Computed values

compound & space group & functional & formation enthalpy [eV/atom] \\
\hline
Zr4ON3 & Pm-3m & optB86b-vdW & -2.1 \\